DFT results

Task: estimate the harmonic transition-state theory on rev-vdW-DF2 result for SiF3CH3* → SiF2CH3* + F* on the Si-terminated (10-11) surface of hexagonal MoSi2 (remark: this method missed its lab check on barriers).
Answer: log10 of the forward rate constant in s⁻¹ at 200 °C -0.4, log10 of the forward rate constant in s⁻¹ at 300 °C 1.7, log10 of the forward rate constant in s⁻¹ at 400 °C 3.1, log₁₀(k_−1/s⁻¹), reverse step, per site with θ = 1 for each reacting adsorbate, T = 300 °C 2.8 and log₁₀ of the surface reaction probability per collision from the gas phase at 300 °C -11.4

Q: What does harmonic transition-state theory on rev-vdW-DF2 give for the reaction of adsorbed MoF6 with adsorbed Si to give adsorbed MoF5 and adsorbed SiF on Mo(110) pre-covered with 10.7 Si atoms per nm² (lateral cell area: 1.12 nm²) (remark: this method missed its lab check on clean surfaces' barriers; the surface itself rearranges; an adsorbed state may be short-lived; only an estimate, as no saddle converged; may be too fast, as any rise to the separated fragments isn't counted; further bonds break past the saddle)?
A: The 200 °C forward rate constant per site at unit coverages, log10(k/s⁻¹) is 6.7, the 300 °C forward rate constant per site at unit coverages, log10(k/s⁻¹) is 7.7 and the 400 °C forward rate constant per site at unit coverages, log10(k/s⁻¹) is 8.5.

Q: What does harmonic transition-state theory on rev-vdW-DF2 give for COOH(a) → CO2(a) + H(a) on the Ir(111) facet (remark: this method missed its lab check on barriers)?
A: The log10 of the forward rate constant in s⁻¹ at 200 °C is 4.2, the log10 of the forward rate constant in s⁻¹ at 300 °C is 5.7, the log10 of the forward rate constant in s⁻¹ at 400 °C is 6.8 and the log₁₀(k_−1/s⁻¹), reverse step, per site with θ = 1 for each reacting adsorbate, T = 300 °C is 4.4.

Q: What does harmonic transition-state theory on optB88-vdW//rev-vdW-DF2 give for the reaction CH2CHCH* → C2H2* + CH2* on Si-terminated IrSi(011) (axes b < a < c) (remark: the same calculation in rev-vdW-DF2 missed its lab check on barriers)?
A: The log10 of the forward rate constant in s⁻¹ at 200 °C is -3.1, the log10 of the forward rate constant in s⁻¹ at 300 °C is -0.3, the log10 of the forward rate constant in s⁻¹ at 400 °C is 1.7 and the log₁₀(k_−1/s⁻¹), reverse step, per site with θ = 1 for each reacting adsorbate, T = 300 °C is 5.8.

Q: What does harmonic transition-state theory on optB88-vdW//rev-vdW-DF2 give for decomposition of surface-bound Co(CH3NC(CH3)NCH2) to adsorbed Co and adsorbed CH3NC(CH3)NCH2 on cobalt (0001) (remark: the same calculation in rev-vdW-DF2 missed its lab check on barriers)?
A: The log10 of the forward rate constant in s⁻¹ at 200 °C is 6.9, the log10 of the forward rate constant in s⁻¹ at 300 °C is 7.8, the log10 of the forward rate constant in s⁻¹ at 400 °C is 8.5 and the log₁₀(k_−1/s⁻¹), reverse step, per site with θ = 1 for each reacting adsorbate, T = 300 °C is 10.1.

Task: estimate the harmonic transition-state theory on rev-vdW-DF2 result for the reaction Mo((CH3)3CN)2(N(CH3)2)(NH)* + H* → Mo((CH3)3CN)2(NH)* + HN(CH3)2* on Mo/N-terminated β-Mo2N(001) (remark: this method missed its lab check on barriers; the program warned about an electronic state; the saddle is only one stage's, and another may be higher; DFT didn't follow the whole path).
Answer: 200 °C forward rate constant per site at unit coverages, log10(k/s⁻¹) -5.2, 300 °C forward rate constant per site at unit coverages, log10(k/s⁻¹) -2.1, 400 °C forward rate constant per site at unit coverages, log10(k/s⁻¹) 0.1 and log₁₀(k_−1/s⁻¹), reverse step, per site with θ = 1 for each reacting adsorbate, T = 300 °C 2.0

Q: What does harmonic transition-state theory on optB88-vdW//rev-vdW-DF2 give for the reaction Si2H6* → 2 SiH3* on Ni-terminated δ-Ni2Si(100) (axes b < a < c) (remark: the same calculation in rev-vdW-DF2 missed its lab check on barriers; an earlier saddle may be higher; it probably has a faster way to split)?
A: The log10 of the forward rate constant in s⁻¹ at 200 °C is 5.9, the log10 of the forward rate constant in s⁻¹ at 300 °C is 7.3, the log10 of the forward rate constant in s⁻¹ at 400 °C is 8.3, the log₁₀(k_−1/s⁻¹), reverse step, per site with θ = 1 for each reacting adsorbate, T = 300 °C is 2.0 and the log₁₀ of the surface reaction probability per collision from the gas phase at 300 °C is 0.0.

Task: estimate the harmonic transition-state theory on rev-vdW-DF2 result for the reaction WOF4* + SiH3* → WOF3* + SiH3F* on the Si-terminated tetragonal WSi2(112) surface (remark: this method missed its lab check on barriers; the path may rise further; only an estimate, as no saddle converged).
Answer: 200 °C forward rate constant per site at unit coverages, log10(k/s⁻¹) 8.8, 300 °C forward rate constant per site at unit coverages, log10(k/s⁻¹) 9.2, 400 °C forward rate constant per site at unit coverages, log10(k/s⁻¹) 9.4 and log₁₀(k_−1/s⁻¹), reverse step, per site with θ = 1 for each reacting adsorbate, T = 300 °C -0.7